Within r2SCAN, the (201) face of LiBe₄BN₄ in Pmmn is found to have a γ_surf of 0.94 J/m2.
Within r2SCAN, the (111) face of Cr₂GeN in Cmcm is found to have a γ_surf of 1.16 J/m2.
Within r2SCAN, the (001) face of Ir₃Te in P4/nmm is found to have a γ_surf of 0.06 J/m2.
Within r²SCAN+rVV10, the (116) surface of Zr3Co2Pd2In2Sb in I-4m2 is found to have a γ_surf of 1.86 J/m2.
The (100) face of CoBr₂ in Pna2₁ was studied in r²SCAN+rVV10, where its γ_surf equals 0.35 J/m2.
The (101̄0) face of ZrN in P6₃/mmc was studied in r2SCAN, where its γ_surf equals 2.21 J/m2.
The (101̄1) face of K₂Sb₂Te₃ in R3̄m was studied in r²SCAN+rVV10 (remark: perhaps lowered by a distortion), where its γ_surf equals 0.01 J/m2.
The (101̄1) face of Nb₃O in R3̄c was studied in r2SCAN, where its γ_surf equals 2.14 J/m2.
Within r2SCAN, the (11-20) surface of CaMgMnN2 in P3m1 is found to have a γ_surf of 1.77 J/m2.
Within r2SCAN, the (010) face of ZnAl₂S₄ in Cmc2₁ is found to have a γ_surf of 0.15 J/m2.
Within r2SCAN, the (210) face of HfZn in Pm3̄m is found to have a γ_surf of 2.12 J/m2.
The (311) surface of Na2WS4 in Fd-3m was studied in r2SCAN, where its γ_surf equals 0.29 J/m2.